{"formula": "Ru_4 cluster on bare TaN(100) with a distorted cubic structure of the substrate", "case": "lowest heaped or upright form", "xc": "GGA-PBEsol", "remark": "a soft, vacancy-free slab, unlike the real crystal", "closest Ru···Ru contact within the cluster [angstrom]": 2.37, "minimum distance to surface N atoms [angstrom]": 1.96, "Q_Bader of the cluster [e]": -1.04, "net Hirshfeld spin moment of the cluster [Bohr magnetons]": 0.0, "metal–support adhesion energy of the whole cluster, with the free cluster held in its adsorbed shape (positive if bound) [eV]": 11.53}
{"formula": "ZrN(100)-supported Ru_5 cluster (bare support)", "case": "lowest flat-lying form", "xc": "r2SCAN+rVV10", "closest Ru···Ru contact within the cluster [angstrom]": 2.91, "minimum distance to surface N atoms [angstrom]": 1.94, "Q_Bader of the cluster [e]": -2.90, "net Hirshfeld spin moment of the cluster [Bohr magnetons]": 0.0, "metal–support adhesion energy of the whole cluster, with the free cluster held in its adsorbed shape (positive if bound) [eV]": 20.33}
{"formula": "Ru3/Cu(100)", "case": "lowest flat-lying form", "xc": "r2SCAN+rVV10", "closest Ru···Ru contact within the cluster [angstrom]": 2.35, "minimum distance to surface Cu atoms [angstrom]": 2.49, "Q_Bader of the cluster [e]": -0.13, "net Hirshfeld spin moment of the cluster [Bohr magnetons]": 5.4, "metal–support adhesion energy of the whole cluster, with the free cluster held in its adsorbed shape (positive if bound) [eV]": 8.44}
{"formula": "GaAs(110)-supported Ru_2 cluster (bare support)", "case": "lowest form found, including any reaction with the surface", "xc": "r2SCAN+rVV10", "remark": "an atom lies within the surface; it reacts with the surface, and a lower structure may well be missing", "closest Ru···Ru contact within the cluster [angstrom]": 2.73, "minimum distance to surface Ga atoms [angstrom]": 2.32, "Q_Bader of the cluster [e]": -0.52, "net Hirshfeld spin moment of the cluster [Bohr magnetons]": 0.0, "metal–support adhesion energy of the whole cluster, with the free cluster held in its adsorbed shape (positive if bound) [eV]": 7.67}
{"formula": "Ru_3 on TiN(111) whose next N layer is fully replaced by O", "case": "lowest heaped or upright form", "xc": "r2SCAN+rVV10", "remark": "an idealized termination", "closest Ru···Ru contact within the cluster [angstrom]": 2.29, "minimum distance to surface O atoms [angstrom]": 2.12, "Q_Bader of the cluster [e]": 0.82, "net Hirshfeld spin moment of the cluster [Bohr magnetons]": 6.8, "metal–support adhesion energy of the whole cluster, with the free cluster held in its adsorbed shape (positive if bound) [eV]": 3.10}
{"formula": "a 2-atom Ru cluster on monolayer 1T-PtSe2", "case": "lowest flat-lying form", "xc": "r2SCAN+rVV10", "remark": "its magnetic state differs between methods", "closest Ru···Ru contact within the cluster [angstrom]": 3.10, "minimum distance to surface Se atoms [angstrom]": 2.32, "Q_Bader of the cluster [e]": 0.53, "net Hirshfeld spin moment of the cluster [Bohr magnetons]": 3.4, "metal–support adhesion energy of the whole cluster, with the free cluster held in its adsorbed shape (positive if bound) [eV]": 4.98}
{"formula": "Ru4/Co(0001)", "case": "lowest flat-lying form", "xc": "RPBE", "remark": "its magnetic state differs between methods", "closest Ru···Ru contact within the cluster [angstrom]": 2.37, "minimum distance to surface Co atoms [angstrom]": 2.43, "Q_Bader of the cluster [e]": -0.28, "net Hirshfeld spin moment of the cluster [Bohr magnetons]": 2.4, "metal–support adhesion energy of the whole cluster, with the free cluster held in its adsorbed shape (positive if bound) [eV]": 8.60}
{"formula": "RuAl(110)-supported Ru_6 cluster (bare support)", "case": "lowest flat-lying form", "xc": "GGA-PBEsol", "closest Ru···Ru contact within the cluster [angstrom]": 2.35, "minimum distance to surface Ru atoms [angstrom]": 2.42, "Q_Bader of the cluster [e]": -1.98, "net Hirshfeld spin moment of the cluster [Bohr magnetons]": 0.0, "metal–support adhesion energy of the whole cluster, with the free cluster held in its adsorbed shape (positive if bound) [eV]": 18.85}
{"formula": "a 5-atom Ru cluster on monolayer 1T-SnS2", "case": "lowest flat-lying form", "xc": "r2SCAN+rVV10", "remark": "the flat form isn't level", "closest Ru···Ru contact within the cluster [angstrom]": 2.30, "minimum distance to surface S atoms [angstrom]": 2.15, "Q_Bader of the cluster [e]": 1.26, "net Hirshfeld spin moment of the cluster [Bohr magnetons]": 4.0, "metal–support adhesion energy of the whole cluster, with the free cluster held in its adsorbed shape (positive if bound) [eV]": 9.78}
{"formula": "Ru_3 cluster on the clean α-MoO₃(010) surface", "case": "lowest flat-lying form", "xc": "r2SCAN+rVV10", "closest Ru···Ru contact within the cluster [angstrom]": 2.44, "minimum distance to surface O atoms [angstrom]": 1.95, "Q_Bader of the cluster [e]": 2.31, "net Hirshfeld spin moment of the cluster [Bohr magnetons]": 1.8, "metal–support adhesion energy of the whole cluster, with the free cluster held in its adsorbed shape (positive if bound) [eV]": 7.32}
{"formula": "Ru2 cluster adsorbed on the clean (-111) surface of monoclinic HfO₂", "case": "lowest flat-lying form", "xc": "r2SCAN+rVV10", "closest Ru···Ru contact within the cluster [angstrom]": 2.37, "minimum distance to surface O atoms [angstrom]": 2.01, "Q_Bader of the cluster [e]": 0.19, "net Hirshfeld spin moment of the cluster [Bohr magnetons]": 2.0, "metal–support adhesion energy of the whole cluster, with the free cluster held in its adsorbed shape (positive if bound) [eV]": 4.13}
{"formula": "a 5-atom Ru cluster on W(110)", "case": "lowest heaped or upright form", "xc": "r2SCAN+rVV10", "closest Ru···Ru contact within the cluster [angstrom]": 2.46, "minimum distance to surface W atoms [angstrom]": 2.46, "Q_Bader of the cluster [e]": -1.56, "net Hirshfeld spin moment of the cluster [Bohr magnetons]": 1.0, "metal–support adhesion energy of the whole cluster, with the free cluster held in its adsorbed shape (positive if bound) [eV]": 17.09}
{"formula": "Ru5 cluster adsorbed on the clean (-111) surface of monoclinic ZrO₂", "case": "lowest heaped or upright form", "xc": "r2SCAN+rVV10", "closest Ru···Ru contact within the cluster [angstrom]": 2.26, "minimum distance to surface O atoms [angstrom]": 1.99, "Q_Bader of the cluster [e]": 0.37, "net Hirshfeld spin moment of the cluster [Bohr magnetons]": 4.0, "metal–support adhesion energy of the whole cluster, with the free cluster held in its adsorbed shape (positive if bound) [eV]": 7.22}
{"formula": "2-atom Ru nanocluster on a bare rutile TiO₂(110) support", "case": "lowest flat-lying form", "xc": "r2SCAN+rVV10", "remark": "depends on the slab's thickness", "closest Ru···Ru contact within the cluster [angstrom]": 2.37, "minimum distance to surface O atoms [angstrom]": 1.95, "Q_Bader of the cluster [e]": 0.70, "net Hirshfeld spin moment of the cluster [Bohr magnetons]": 0.0, "metal–support adhesion energy of the whole cluster, with the free cluster held in its adsorbed shape (positive if bound) [eV]": 4.45}
{"formula": "GaN(10-10)-supported Ru_3 cluster (bare support)", "case": "lowest heaped or upright form", "xc": "r2SCAN+rVV10", "closest Ru···Ru contact within the cluster [angstrom]": 2.28, "minimum distance to surface N atoms [angstrom]": 2.09, "Q_Bader of the cluster [e]": 0.32, "net Hirshfeld spin moment of the cluster [Bohr magnetons]": 5.9, "metal–support adhesion energy of the whole cluster, with the free cluster held in its adsorbed shape (positive if bound) [eV]": 5.30}
{"formula": "a 3-atom Ru cluster on Si(111), with one H on each top Si atom", "case": "lowest form found, including any reaction with the surface", "xc": "r2SCAN+rVV10", "remark": "it reacts with the surface, and a lower structure may well be missing", "closest Ru···Ru contact within the cluster [angstrom]": 2.85, "minimum distance to surface H atoms [angstrom]": 1.77, "net Hirshfeld spin moment of the cluster [Bohr magnetons]": 0.0, "metal–support adhesion energy of the whole cluster, with the free cluster held in its adsorbed shape (positive if bound) [eV]": 12.48}
{"formula": "adsorbed ruthenium cluster of 3 atoms on graphene", "case": "lowest flat-lying form", "xc": "r2SCAN+rVV10", "remark": "the flat form isn't level", "closest Ru···Ru contact within the cluster [angstrom]": 2.20, "minimum distance to surface C atoms [angstrom]": 2.15, "Q_Bader of the cluster [e]": 0.59, "net Hirshfeld spin moment of the cluster [Bohr magnetons]": 2.0, "metal–support adhesion energy of the whole cluster, with the free cluster held in its adsorbed shape (positive if bound) [eV]": 2.50}
{"formula": "a 6-atom Ru cluster on Pt(111)", "case": "lowest heaped or upright form", "xc": "r2SCAN+rVV10", "remark": "the program warned about an electronic state; its magnetic state differs between methods", "closest Ru···Ru contact within the cluster [angstrom]": 2.41, "minimum distance to surface Pt atoms [angstrom]": 2.53, "Q_Bader of the cluster [e]": 1.39, "net Hirshfeld spin moment of the cluster [Bohr magnetons]": 9.8, "metal–support adhesion energy of the whole cluster, with the free cluster held in its adsorbed shape (positive if bound) [eV]": 14.54}
{"formula": "NiAl(110)-supported Ru_2 cluster (bare support)", "case": "lowest flat-lying form", "xc": "r2SCAN+rVV10", "closest Ru···Ru contact within the cluster [angstrom]": 2.30, "minimum distance to surface Ni atoms [angstrom]": 2.41, "Q_Bader of the cluster [e]": -1.57, "net Hirshfeld spin moment of the cluster [Bohr magnetons]": 2.2, "metal–support adhesion energy of the whole cluster, with the free cluster held in its adsorbed shape (positive if bound) [eV]": 6.59}
{"formula": "Ru_5 cluster on α-cristobalite SiO₂(101) with 4.9 single silanols per nm²", "case": "lowest flat-lying form", "xc": "r2SCAN+rVV10", "remark": "may include a change of the surface itself; the program warned about an electronic state", "closest Ru···Ru contact within the cluster [angstrom]": 2.21, "minimum distance to surface O atoms [angstrom]": 2.32, "Q_Bader of the cluster [e]": 0.07, "net Hirshfeld spin moment of the cluster [Bohr magnetons]": 1.9, "metal–support adhesion energy of the whole cluster, with the free cluster held in its adsorbed shape (positive if bound) [eV]": 1.63}
{"formula": "AlN(10-10)-supported Ru_5 cluster (bare support)", "case": "lowest heaped or upright form", "xc": "r2SCAN+rVV10", "closest Ru···Ru contact within the cluster [angstrom]": 2.24, "minimum distance to surface N atoms [angstrom]": 2.23, "Q_Bader of the cluster [e]": -0.48, "net Hirshfeld spin moment of the cluster [Bohr magnetons]": 1.9, "metal–support adhesion energy of the whole cluster, with the free cluster held in its adsorbed shape (positive if bound) [eV]": 8.51}
{"formula": "TiC(100)-supported Ru_5 cluster (bare support)", "case": "lowest heaped or upright form", "xc": "r2SCAN+rVV10", "closest Ru···Ru contact within the cluster [angstrom]": 2.53, "minimum distance to surface C atoms [angstrom]": 2.07, "Q_Bader of the cluster [e]": 0.31, "net Hirshfeld spin moment of the cluster [Bohr magnetons]": 2.0, "metal–support adhesion energy of the whole cluster, with the free cluster held in its adsorbed shape (positive if bound) [eV]": 12.10}
{"formula": "a 6-atom Ru cluster on hydroxylated α-Al2O3(0001), with 15.3 bridging OH per nm²", "case": "lowest heaped or upright form", "xc": "r2SCAN+rVV10", "closest Ru···Ru contact within the cluster [angstrom]": 2.23, "minimum distance to surface O atoms [angstrom]": 2.19, "Q_Bader of the cluster [e]": 0.00, "net Hirshfeld spin moment of the cluster [Bohr magnetons]": 3.8, "metal–support adhesion energy of the whole cluster, with the free cluster held in its adsorbed shape (positive if bound) [eV]": 3.19}
{"formula": "homoepitaxial Ru cluster of 4 atoms on Ru(0001)", "case": "lowest flat-lying form", "xc": "r2SCAN+rVV10", "closest Ru···Ru contact within the cluster [angstrom]": 2.51, "minimum distance to surface Ru atoms [angstrom]": 2.47, "Q_Bader of the cluster [e]": -0.09, "net Hirshfeld spin moment of the cluster [Bohr magnetons]": 1.0, "metal–support adhesion energy of the whole cluster, with the free cluster held in its adsorbed shape (positive if bound) [eV]": 13.33}
{"formula": "Ru3/Ir(111)", "case": "lowest flat-lying form", "xc": "r2SCAN+rVV10", "remark": "its magnetic state differs between methods", "closest Ru···Ru contact within the cluster [angstrom]": 2.51, "minimum distance to surface Ir atoms [angstrom]": 2.53, "Q_Bader of the cluster [e]": 0.64, "net Hirshfeld spin moment of the cluster [Bohr magnetons]": 5.1, "metal–support adhesion energy of the whole cluster, with the free cluster held in its adsorbed shape (positive if bound) [eV]": 9.91}
{"formula": "a 6-atom Ru cluster on bare TaC(100)", "case": "lowest heaped or upright form", "xc": "r2SCAN+rVV10", "closest Ru···Ru contact within the cluster [angstrom]": 2.45, "minimum distance to surface C atoms [angstrom]": 1.95, "Q_Bader of the cluster [e]": -1.08, "net Hirshfeld spin moment of the cluster [Bohr magnetons]": 4.0, "metal–support adhesion energy of the whole cluster, with the free cluster held in its adsorbed shape (positive if bound) [eV]": 17.37}
{"formula": "Ru_5 on β-Mo₂N-structured tetragonal W₂N(001), bare surface", "case": "lowest heaped or upright form", "xc": "GGA-PBEsol", "remark": "the surface is metastable, as it has a lower form", "closest Ru···Ru contact within the cluster [angstrom]": 2.40, "minimum distance to surface N atoms [angstrom]": 2.02, "Q_Bader of the cluster [e]": -0.98, "net Hirshfeld spin moment of the cluster [Bohr magnetons]": 0.0, "metal–support adhesion energy of the whole cluster, with the free cluster held in its adsorbed shape (positive if bound) [eV]": 16.28}
{"formula": "Ru_4 on monolayer h-BN", "case": "lowest flat-lying form", "xc": "r2SCAN+rVV10", "closest Ru···Ru contact within the cluster [angstrom]": 2.24, "minimum distance to surface B atoms [angstrom]": 2.14, "Q_Bader of the cluster [e]": 0.28, "net Hirshfeld spin moment of the cluster [Bohr magnetons]": 1.9, "metal–support adhesion energy of the whole cluster, with the free cluster held in its adsorbed shape (positive if bound) [eV]": 1.19}
{"formula": "Ru4/MoS₂ monolayer, freestanding, with 1 in 16 top S atoms vacant", "case": "lowest heaped or upright form", "xc": "r2SCAN+rVV10", "closest Ru···Ru contact within the cluster [angstrom]": 2.33, "minimum distance to surface S atoms [angstrom]": 2.30, "Q_Bader of the cluster [e]": 0.46, "net Hirshfeld spin moment of the cluster [Bohr magnetons]": 3.7, "metal–support adhesion energy of the whole cluster, with the free cluster held in its adsorbed shape (positive if bound) [eV]": 7.61}